When Ca₄CuAu₃Ga₂ in Cm is calculated with DFT (r2SCAN), the average bond length from Cu to its 10 closest atoms is 2.939 angstrom and the average bond length from Au to its 10 closest atoms is 2.979 angstrom.